Simulation summary

Co2As2O7 [Amm2]; r2SCAN+U; max. atomic moment: 2.62 Bohr magnetons; spontaneous magnetization: 0.00 T; energy gain of the FM state over the most stable alternative spin configuration: -5 meV per magnetic atom
Li₃Fe₂PdF₁₂ [No. 14]; r2SCAN+U; max. atomic moment: 4.03 Bohr magnetons; spontaneous magnetization: 0.00 T; energy gain of the FM state over the most stable alternative spin configuration: -39 meV per magnetic atom
Ta2VB4C [P63/mmc]; DFT-r2SCAN; density: 10.68 g/cm^3; formation energy with respect to competing phases: 23 meV/atom; atomisation energy per atom: 7.34 eV/atom; density of states at the Fermi level: 0.24 per eV per atom
Ni₃Pd₄H₂ [No. 119]; DFT-r2SCAN; formation energy with respect to competing phases: 57 meV/atom
cubic barium zirconate; r2SCANh; magnetization M: 0.00 μB/atom
potassium hexafluorotantalate [No. 225]; DFT-HSE06; calculated lowest direct bandgap: 8.84 eV; density: 2.89 g/cm^3
FeSnF₄ [No. 79]; r2SCAN+U; ΔHf: -2.30 eV/atom
Ba₄LaBiSe₄ [No. 129]; DFT-PBE; density: 5.46 g/cm^3; formation energy with respect to competing phases: 11 meV/atom; atomisation energy per atom: 4.35 eV/atom; density of states at the Fermi level: 0.019 per eV per atom
Fr₂MgSnTe₄ [No. 121]; r2SCAN+rVV10; mean atomic volume: 40.3 Å³/atom
potassium tetrachloroborate [No. 121]; DFT-r2SCAN; shear elastic modulus: 3 GPa; Young's modulus: 8 GPa
LiMnWCl₆ [No. 149]; DFT-r2SCAN; mean atomic volume: 23.2 Å³/atom
Li₂VHO₂ [No. 164]; DFT-r2SCAN; max. atomic moment: 1.40 Bohr magnetons; spontaneous magnetization: 0.00 T; energy gain of the FM state over the most stable alternative spin configuration: -79 meV per magnetic atom